First-principles data

formula & symmetry & functional & D(E) averaged from about 0.2 eV below to about 0.2 eV above E$_F$ [states/eV per atom] \\
\hline
CuInTe$_2$ & R3m, No. 160 & LDA & 0.126 \\